First-principles data

We ran HSE06 hybrid DFT on an O vacancy with added H near the interface of amorphous HfO2 on amorphous InGa3Zn2O8 (2.0 Å into the amorphous HfO2 from interface 1) (remark: one site in one model; one charge is only metastable; the passivant doesn't stay bonded at the defect; includes a wider rearrangement of the stack; this method missed its lab check) and found that its defect level (+3/+1) above EV of a-InGa₃Zn₂O₈ is 4.08 eV.

We ran HISS on oxygen vacancy with incorporated nitrogen near the interface between amorphous Al₂O₃ and the amorphous InGa₃Zn₂O₈ beneath it (distance from interface 1 into the amorphous Al₂O₃: 5.2 Å) (remark: one site in one model; the same calculation in HSE06 missed its lab check) and found that its defect level (+3/+2) above EV of a-InGa₃Zn₂O₈ is 2.16 eV, its defect level (+2/+1) above EV of a-InGa₃Zn₂O₈ is 2.31 eV, its defect level (+2/0) above EV of a-InGa₃Zn₂O₈ is 2.31 eV, its defect level (+1/0) above EV of a-InGa₃Zn₂O₈ is 2.31 eV and its defect level (0/-1) above EV of a-InGa₃Zn₂O₈ is 2.89 eV.